DFT results

Within LDA, a two-dimensional (2D) nanosheet of W2MoS5Se (Cm) (number of layers: 1) (remark: doubtful: it includes the strain energy of another functional's geometry) is found to have a formation enthalpy of -0.95 eV/atom.
Within GGA-PBEsol, the (110) surface of Al2PAs (Pmn21) (3.4 Å film) is found to have an electron affinity χ of 3.19 eV.
Within r²SCAN, ordered Ta1.5Nb0.5O5 (Pm) is found to have a volumetric mass density of 5.464 g cm⁻³, a mean NN distance of 1.859 Å, a lattice parameter b of 3.563 Å, a lattice constant c of 12.12 Å, a lattice angle β of the conventional cell of 90.01 deg and an average distance between Ta and its 5 nearest neighbours of 1.927 Å.
The (0001) surface of α-Al2O3 (R-3c) (10.8 Å film) was studied in GGA-PBEsol, where its surface formation energy equals 1.77 J/m2. When Al2O3 (R-3c) is measured, the mean surface energy is 1 J/m² (from equilibrium with liquid nickel, sessile drop).
Within GGA-PBEsol, Bi substituting for Ti in Sn2TiO4 (P4_2/mbc) (1 of 4 replaced) is found to have a cell parameter a of 8.506 Å, a lattice constant c of 6.208 Å, a mean dopant–neighbour distance over the 6 closest atoms of 2.286 Å and a change in average atomic volume of 5.740 %.
Within GGA-PBEsol, CaY2Te2Se2 (P2/m) (remark: doubtful) is found to have a static dielectric constant κ of 16.2.
A neutral interstitial Cu atom in Ta2O5 (Cmmm) (in-plane strain: +1.5% biaxial, plane: (001), cell size: 42 atoms, μ_Ta at the Ta-rich limit) was studied in MACE-MPA-0 (machine-learned potential), where its defect formation energy equals 1.65 eV.
A (100) slab of tetragonal perovskite SrHfO3 (thickness t = 8.6 Å) was studied in GGA-PBEsol, where its mean NN distance equals 2.098 Å, its z_max − z_min of the slab's atomic positions equals 7.601 Å and its shortest interatomic distance equals 1.916 Å.
MnAu2 (I4/mmm) was studied in PET-OMat-S (machine-learned potential), where its average volume per atom equals 16.9 A^3/atom.
A (010) slab of ordered Sn0.5Ge0.5S0.5Te0.5 (Cm) (thickness t = 6.3 Å) was studied in GGA-PBE, where its mean NN distance equals 2.600 Å, its z_max − z_min of the slab's atomic positions equals 4.301 Å and its shortest interatomic distance equals 2.207 Å.
Within vdW-DF-cx, Cl substituting for S (next to 1 Hf and 2 Zr) in ordered Hf0.5Zr0.5S2 (P2/m) (biaxially strained by +2% in (100) (hexagonal {0001}), doped at 1 in 16) (remark: doubtful: it includes the strain energy of another functional's geometry) is found to have a substitution energy E_sub of -0.25 eV.
Within LDA, a (110) slab of B2 FeAl (thickness t = 10.3 Å) is found to have a density of electronic states g(E) within roughly 0.2 eV on either side of the Fermi level of 1.080 states/eV per atom, a DOS spin polarization near EF of -54.53 % and a largest local magnetic moment (spin contribution) of 1.646 μ_B.
A two-dimensional (2D) nanosheet of As2Se3 (C2/m) (number of layers: 1) was studied in PBE+D3(BJ), where its conduction-band effective mass equals 0.12 m₀.
A (110) slab of B2 RuSi (thickness t = 12.5 Å) was studied in LDA (remark: doubtful), where its density of electronic states g(E) within roughly 0.2 eV on either side of the Fermi level equals 0.344 states/eV per atom.
A two-dimensional (2D) nanosheet of WS2 (+1.2% in-plane biaxial strain) was studied in LDA, where its electron affinity χ equals 4.23 eV.
A two-dimensional (2D) nanosheet of CdI2-type CoO2 (number of layers: 1) was studied in rev-vdW-DF2, where its density of electronic states g(E) within roughly 0.2 eV on either side of the Fermi level equals 0.758 states/eV per atom, its DOS spin polarization near EF equals -74.78 % and its largest local magnetic moment (spin contribution) equals 0.754 μ_B.
Within GGA-PBEsol, a neutral As vacancy defect (next to 1 Ga and 3 In) in ordered In0.75Ga0.25P0.5As0.5 (P3m1) (32-atom cell, μi = μi(pure element)) (remark: doubtful) is found to have a defect formation energy of 2.10 eV.
Within PBE+D3(BJ), a neutral Te interstitial in BiSb3S3Te3 (Cm) (simulation box of 30 atoms) is found to have a maximum host-atom displacement of 1.459 Å.
A thin (001)-oriented layer of CuAl4 (t_film ≈ 12 Å, surface ∥ parent {311}_cubic, outermost Al → Sn) was studied in GGA-PBE, where its computed Eg equals 0.00 eV.
Within GGA-PBE, the (11-20) surface of PbSnSeTe (R3m) (6.7 Å film) is found to have a surface formation energy of 0.34 J/m2.
Within PET-MAD-S 1.6 (machine-learned potential), the (11-20) surface of GaAl2Sb3 (P3m1) (8.8 Å film) is found to have a surface formation energy of 0.64 J/m2.
Within LDA, a (010) slab of ordered NiGe0.5Si0.5 (P2_1/m) (thickness t = 5.1 Å) is found to have a density of electronic states g(E) within roughly 0.2 eV on either side of the Fermi level of 0.500 states/eV per atom.
A neutral Se-on-Te antisite (next to 3 W) in ordered W0.75Mo0.25Se1.5Te0.5 (Pm) (simulation box of 24 atoms) was studied in MS2, where its computed widest gap in the density of states around EF equals 0.876 eV and its computed HOMO-LUMO gap equals 0.876 eV.
AuCu2AsSeS3 (Cm) was studied in PET-OMat-S (machine-learned potential), where its Hill shear modulus equals 14.53 GPa, its Young's modulus (Voigt–Reuss–Hill average) equals 40.52 GPa, its Γ-point frequency of the computational cell's topmost phonon branch equals 297.6 cm⁻¹ and its mixing energy relative to AuCu2AsS4 and AuCu2AsSe4 in the P-42m structure equals 3.747 meV/atom.